Calculated properties

MgCs₂I₂Cl₂ (I4/mmm) was studied in DFT-r2SCAN, where its mean atomic volume equals 37.4 Å³ per atom. 2H-aluminum monophosphide (-0.8% (0001) biaxial strain) was studied in DFT-PBEsol, where its mean atomic volume equals 20.2 Å³ per atom. the chromium zirconium tungsten nitride CrZrWN₃ (P3m1) was studied in DFT-r2SCAN, where its density ρ equals 10.03 g/cc, its average nearest-neighbor distance equals 2.126 Å, its a-axis length equals 2.885 Å, its c lattice constant equals 8.473 Å and its ⟨dNN⟩ (Zr site, 6-fold coordination) equals 2.348 Å. Within r2SCAN+D3(BJ), ordered Ga₀.₇₅Al₀.₂₅P₀.₇₅Sb₀.₂₅ (Amm2) is found to have a formation energy from the elements of -0.40 eV per atom. MgZr₃Ti₂ intermetallic (P4/mmm) was studied in PET-OMat-S (machine-learned potential), where its lowest zone-centre optic mode frequency (negative when imaginary) equals 55.41 cm⁻¹. La2TeSeS (P2/m) was studied in DFT (LDA) (remark: doubtful), where its mh* (harmonic average over directions) equals 0.653 m_e. Within MACE-MPA-0 (machine-learned potential), ordered Mg₀.₅Cd₀.₂₅Zn₀.₂₅O (P4̄m2) is found to have a C44 of 51.15 GPa, a νH of 0.348, an aggregate compressional wave velocity VP of 5.787 km s⁻¹, a polycrystalline shear wave velocity of 2.795 km s⁻¹ and a Debye temperature from elastic constants of 394.8 K. Within DFT-PBEsol, the lanthanum copper germanide La₃CuGe₃ (Imm2) (-3% (001) biaxial strain) is found to have a calculated band-gap energy of 0.00 eV.